Computed values

Task: estimate the ωB97M-V//ωB97X-D3(BJ) result for gaseous SeH(NHtBu) (name: (tert-butylamido)hydridoselenium).
Answer: Se 4p component of the MO hosting the attached electron after dissociation of the anion 96 % and r_rms of the excess-electron orbital (fragmented anion) 1.6 angstrom